formula & symmetry & system & functional & remark & result \\
\hline
sodium barium lanthanum bromide (NaBaLaBr6) & P3 & biaxial ε_∥ = +0.5%, (0001) plane & HSE06 & - & lattice constant a 8.223 Å; lattice constant c 4.771 Å; density 4.629 g/cm³; mean distance to the nearest neighbour 3.132 Å; shortest distance from La to its first shell of neighbours 3.129 Å; longest distance from La to its first shell of neighbours 3.184 Å \\
Zr4FeIr3 intermetallic & I4/mmm & - & r2SCAN & - & lowest optical phonon at the zone centre (negative if imaginary) 58.79 cm⁻¹ \\
hafnium titanium selenide (HfTi2Se6) & C2/m & biaxial ε_∥ = -0.8%, (001) plane & MACE-MPA-0 (machine-learned potential) & - & energy relative to the unstrained cell 0.709 meV/atom; mean in-plane stress, positive in tension -0.592 GPa \\
barium zinc manganese oxide (BaZnMnO4) & Fmm2 & - & PET-OMat-S (machine-learned potential) & - & highest zone-centre vibration of the computed cell 646.0 cm⁻¹ \\
Pd4In3 intermetallic & R-3 & - & r2SCAN & - & density of states within about 0.4 eV of the Fermi level 0.345 states/eV per atom \\
WC-type RuB & - & at 3 gigapascals & r2SCAN & - & reflectance at 589 nm 42.98 %; refractive index at 589 nm 3.367; extinction coefficient at 589 nm 2.133; refractive index at 193 nm 2.404; extinction coefficient at 193 nm 2.089 \\
zirconium molybdenum nickel silicide (ZrMoNi2Si4) & P4mm & - & BLYP & doubtful: it includes the strain energy of another functional's geometry & energy of formation -0.29 eV/atom \\
La2S2HF & P-6m2 & - & PBEsol & - & volume 18.2 Å³/atom \\
Au2Ni3B2 & C2/m & - & PBEsol & - & energy of formation -0.06 eV/atom \\
LaIrSbO6 & P-31c & - & PBEsol+SOC & - & net moment 0.02 μB/atom \\
CrNiAl2 & P4/mmm & - & PBEsol & - & volume 12.5 Å³/atom \\
C6H6N2O2 & Pna21 & at 4 GPa & rVV10 & - & mean electron mass 2.08 m_e \\